Computed values

At the harmonic transition-state theory on r2SCAN+rVV10//rev-vdW-DF2 level, the H2* + F* -> HF* + H* step on the Ru(0001) slab (remark: the same calculation in rev-vdW-DF2 missed its lab check on barriers) shows a log10 of the forward reaction rate per site in s⁻¹ at unit coverages and 200 °C of 7.0, a log10 of the forward reaction rate per site in s⁻¹ at unit coverages and 300 °C of 7.9, a log10 of the forward reaction rate per site in s⁻¹ at unit coverages and 400 °C of 8.5 and a base-10 logarithm of the per-site reverse rate constant in s⁻¹ at 300 °C and unit coverages of 9.4.